monoclinic TiVCl6 [#12], cadmium at the vanadium position (Cd_V), site fraction 1/4 by HSE06+D3(BJ) → theoretical max. energy gap near E_F 1.347 eV, theoretical energy separation between the highest filled and lowest empty states 1.347 eV, total spin moment per cell 3 Bohr magnetons, largest atomic spin magnetic moment 2.304 Bohr magnetons